Calculated properties

Q: What does r²SCAN give for BaCO3 [P63mc]?
A: The enthalpy of formation is -2.43 eV atom⁻¹.
In experiments on BaCO3 (witherite, Pnma), the formation enthalpy is -1213 kJ/mol.